Computed values

Pr5Fe2B6 in R-3m by DFT-r2SCAN => density 6.68 g/cc, E_hull (compound itself excluded from the hull) 27 meV per atom, N(E_F) 0.43 per eV per atom
cubic BaSbO3 in No. 225 by DFT-r2SCAN => density 6.66 g/cc, E_hull (compound itself excluded from the hull) 68 meV per atom, cohesive energy (E_coh) 4.79 eV per atom
tetragonal BaScSn in No. 129 by DFT-r2SCAN => density 4.83 g/cc, E_hull (compound itself excluded from the hull) 17 meV per atom, cohesive energy (E_coh) 3.81 eV per atom, N(E_F) 0.21 per eV per atom
monoclinic NaBaScSi2O7 in No. 11 by DFT-r2SCAN => density 3.87 g/cc, E_hull (compound itself excluded from the hull) -1 meV per atom, cohesive energy (E_coh) 6.23 eV per atom
tetragonal RhIr3Al4 in No. 139 by DFT-r2SCAN => density 12.23 g/cc, E_hull (compound itself excluded from the hull) 2 meV per atom, cohesive energy (E_coh) 6.22 eV per atom, N(E_F) 0.27 per eV per atom
chalcopyrite BeSiAs2 in No. 122 by DFT-r2SCAN => density 4.10 g/cc, E_hull (compound itself excluded from the hull) -118 meV per atom, cohesive energy (E_coh) 3.85 eV per atom
rhombohedral cobalt oxyhydroxide (CoO2H) in No. 166 by r2SCAN+U => density 5.03 g/cc [measured: density = 4.931 g/cm³ (heterogenite, calculated from X-ray cell)]
rhombohedral BaZn in No. 166 by optB86b-vdW => density 4.48 g/cc, N(E_F) 0.61 per eV per atom
tetragonal ErNi2Si2 in No. 139 by DFT-r2SCAN => density 7.81 g/cc, E_hull (compound itself excluded from the hull) -76 meV per atom, N(E_F) 0.60 per eV per atom
monoclinic Rh4Ge2SbP in No. 6 by DFT-r2SCAN => density 9.37 g/cc, E_hull (compound itself excluded from the hull) 30 meV per atom, cohesive energy (E_coh) 5.04 eV per atom, N(E_F) 0.15 per eV per atom
tetragonal BaIr2Ge2 in No. 139 by DFT-r2SCAN => density 10.38 g/cc, E_hull (compound itself excluded from the hull) -103 meV per atom, cohesive energy (E_coh) 5.50 eV per atom, N(E_F) 0.20 per eV per atom
LaHoAl4 in P6/mmm by DFT-r2SCAN => density 5.09 g/cc, E_hull (compound itself excluded from the hull) 34 meV per atom, N(E_F) 0.52 per eV per atom
α-quartz germania in No. 152 by r2SCAN+rVV10 => density 4.39 g/cc, E_hull (compound itself excluded from the hull) 102 meV per atom, cohesive energy (E_coh) 5.05 eV per atom [measured: density = 4.228 g/cm³ (hexagonal, α-quartz type), cohesive energy = 4.9094 eV per atom (hexagonal, 0 K)]
hexagonal thallium(I) arsenate (Tl3AsO4) in No. 173 by DFT-r2SCAN => density 7.26 g/cc, cohesive energy (E_coh) 3.75 eV per atom
cubic Mn3InC in No. 221 by DFT-r2SCAN => density 7.10 g/cc, E_hull (compound itself excluded from the hull) -43 meV per atom, cohesive energy (E_coh) 4.05 eV per atom, N(E_F) 0.47 per eV per atom
trigonal MgSnI4 in No. 164 by r2SCAN+rVV10 => density 4.83 g/cc, cohesive energy (E_coh) 2.71 eV per atom